Calculated properties

With PBEsol, we obtain for Pt4MoNbSi6 (No. 6) (-1.5% axial strain in the [010] direction) a maximum first-shell Si–neighbour separation r_max of 2.713 Å and a mean strain normal to the load axis of 0.515 %.

With PBE, we obtain for PdPtSi2 (No. 26) (-0.75% axial strain in the [010] direction) a maximum first-shell Si–neighbour separation r_max of 2.857 Å and a mean strain normal to the load axis of 0.275 %.

Calculations on NiSi (No. 59) (-1.2% axial strain in the [010] direction) with PBEsol yield a maximum first-shell Si–neighbour separation r_max of 2.367 Å and a mean strain normal to the load axis of 0.592 %.

With PBE, we obtain for CoTiSi (No. 62) (-1.5% axial strain in the [010] direction) a maximum first-shell Si–neighbour separation r_max of 2.630 Å and a mean strain normal to the load axis of 0.500 %.

Calculations on HfSiO4 (No. 3) (-1.5% axial strain in the [010] direction) with r2SCAN yield a maximum first-shell Si–neighbour separation r_max of 1.628 Å and a mean strain normal to the load axis of 0.656 %.

Calculations on W3GeSi5 (Fmm2) (at 16 GPa) with r2SCAN yield a maximum first-shell Si–neighbour separation r_max of 2.604 Å and a (V − V0)/V0 of -6.017 %.

With PBEsol, we obtain for Pd2GeSi (No. 26) a maximum first-shell Si–neighbour separation r_max of 2.854 Å.

Calculations on Pt8Ge3Si5 (No. 6) (-0.5% equibiaxial strain in (001)) with PBE yield a maximum first-shell Si–neighbour separation r_max of 2.944 Å and a perpendicular strain ε⊥ along the (001) normal of 0.530 %.

Calculations on Ni3CoSi4 (No. 26) with PBE yield a maximum first-shell Si–neighbour separation r_max of 2.646 Å.

Calculations on TiZrSi2 (No. 11) (-0.8% equibiaxial strain in (001)) with PBE yield a maximum first-shell Si–neighbour separation r_max of 2.866 Å and a perpendicular strain ε⊥ along the (001) normal of 0.698 %.

Calculations on SnSi3 (Pmma) (+3% uniaxial strain along [010]) with PBE yield a maximum first-shell Si–neighbour separation r_max of 2.595 Å and a mean strain normal to the load axis of -0.881 %.

Calculations on Sn2Si3 (No. 8) (-2% equibiaxial strain in (001)) with r2SCAN yield a maximum first-shell Si–neighbour separation r_max of 2.613 Å and a perpendicular strain ε⊥ along the (001) normal of 1.387 %.